DFT results

compound  symmetry  system  functional  ionization potential [eV]
K2HOBr  No. 11  (010) surface, 6.3 Å slab  PBEsol  4.51